Calculated properties

crystal; system; theory; remark; result
methylated a-SiO2 representing SiOCH, with surface densities of 2.8 nm⁻² for Si-CH3 and 1.4 nm⁻² for OH; hexanethiol adsorbed, 1.45 nm² supercell; r2SCAN+rVV10; "one patch of a glass that a learned potential made; the slab may have a lower form"; "shortest S–H distance between the molecule and the surface (S in the molecule, H in the surface) 2.24 Å; Q_Bader(adsorbate) 0.05 e"
amorphous Si3N4 with 4.3 NH2 and 4.3 NH per nm²; diethyl disulfide adsorbed, 1.16 nm² cell; r2SCAN+rVV10; "one patch of a glass that a learned potential made; the slab has a lower form"; "shortest S–H distance between the molecule and the surface (S in the molecule, H in the surface) 2.51 Å; Q_Bader(adsorbate) 0.01 e"
Si(100)-(2×1), with one OH and one H on each dimer, and every OH on the same side of the row; butanethiol adsorbed, 1.18 nm² cell; r2SCAN+rVV10; -; "shortest S–H distance between the molecule and the surface (S in the molecule, H in the surface) 2.19 Å; shortest H–O distance between the molecule and the surface (H in the molecule, O in the surface) 2.10 Å"